First-principles data

crystal & symmetry & functional & result & expt. \\
\hline
SrNi$_2$PtO$_6$ & No. 5 & r2SCAN & calculated density 6.30 g cm⁻³; formation energy ΔE$_{cp}$ relative to the most competing phases 2 meV/atom; cohesive energy (E$_{coh}$) 4.80 eV atom⁻¹ & - \\
Li$_{12}$Si$_3$B$_2$ & No. 166 & PBE & calculated density 1.37 g cm⁻³; formation energy ΔE$_{cp}$ relative to the most competing phases 85 meV/atom; cohesive energy (E$_{coh}$) 2.83 eV atom⁻¹; density of states at the Fermi level 0.25 per eV per atom & - \\
K$_2$InBi & No. 76 & r2SCAN & calculated density 4.03 g cm⁻³; cohesive energy (E$_{coh}$) 1.98 eV atom⁻¹ & - \\
KFeS2 & C2/c & r2SCAN & calculated density 2.64 g cm⁻³; formation energy ΔE$_{cp}$ relative to the most competing phases -57 meV/atom; cohesive energy (E$_{coh}$) 3.90 eV atom⁻¹ & density 2.563 g/cm³ \\
germanium difluoride & No. 62 & r2SCAN+rVV10 & calculated density 4.07 g cm⁻³; formation energy ΔE$_{cp}$ relative to the most competing phases 44 meV/atom; cohesive energy (E$_{coh}$) 4.12 eV atom⁻¹ & GeF2 (P212121): cohesive energy 4.19 eV per atom (heats of formation); GeF2 (orthorhombic, P212121): density 3.64 g/cm³ (298 K) \\
MgTi2Rh5Pd4 & Pmm2 & r2SCAN & calculated density 10.17 g cm⁻³; formation energy ΔE$_{cp}$ relative to the most competing phases 29 meV/atom; cohesive energy (E$_{coh}$) 5.14 eV atom⁻¹; density of states at the Fermi level 0.64 per eV per atom & - \\
Sr$_3$Ge$_4$O$_7$Se$_4$ & No. 8 & r2SCAN & calculated density 4.15 g cm⁻³; cohesive energy (E$_{coh}$) 4.66 eV atom⁻¹ & - \\
YNiAs & No. 194 & r2SCAN & calculated density 6.80 g cm⁻³; cohesive energy (E$_{coh}$) 5.05 eV atom⁻¹; density of states at the Fermi level 0.44 per eV per atom & - \\